DFT results

| Formula | Space group | System | Method | Remark | Result |
|---|---|---|---|---|---|
| Y4Ba3O9 | #146 | Au incorporated on the Y sublattice (Au_Y) (site 2 of 4), 1-in-8 replacement | r2SCAN meta-GGA | doubtful: the cell's symmetry or starting geometry may have kept it from a lower structure | lattice parameter along the a axis 6.076 Å; lattice constant c 25.38 Å; average of the 6 shortest interatomic distances from the doping site 2.314 Å; relative change in volume per atom -0.880 % |
| Al3In4As4Sb3 | #44 | - | r2SCAN meta-GGA | - | lattice parameter along the a axis 4.325 Å; unit-cell edge length b 4.340 Å; lattice constant c 42.87 Å |
| GaInPAs | #3 | - | r2SCAN meta-GGA | - | lattice parameter along the a axis 5.766 Å; unit-cell edge length b 5.821 Å; lattice constant c 9.100 Å |
| Ca2Ru2O7 | Fd-3m | Os substituting for Ru, 1 in 8 | r2SCAN meta-GGA | doubtful: the cells may be in different spin or electronic states, so their differences needn't come from the stated change | lattice parameter along the a axis 10.20 Å; average of the 6 shortest interatomic distances from the doping site 1.919 Å; relative change in volume per atom 1.175 % |
| CoTeBr | #8 | - | r2SCAN+rVV10 | - | lattice parameter along the a axis 6.221 Å; unit-cell edge length b 3.592 Å; lattice constant c 6.601 Å |
| cubic rubidium magnesium chloride | - | Pb incorporated on the Mg sublattice (Pb_Mg), 1-in-7 replacement | r2SCAN meta-GGA | - | lattice parameter along the a axis 5.099 Å; average of the 6 shortest interatomic distances from the doping site 2.780 Å; relative change in volume per atom 5.716 % |
| Mo3Mg2O8 | #186 | Be incorporated on the Mg sublattice (Be_Mg) (4-fold site), 1-in-4 replacement | r2SCAN meta-GGA | doubtful: this method may have relaxed the cell to another structure than the given one | lattice parameter along the a axis 5.682 Å; lattice constant c 10.13 Å; average of the 4 shortest interatomic distances from the doping site 1.684 Å; relative change in volume per atom -4.355 % |
| Zn2Cd4Se5Te | #156 | - | HSE06 hybrid DFT | - | lattice parameter along the a axis 4.278 Å; lattice constant c 21.22 Å |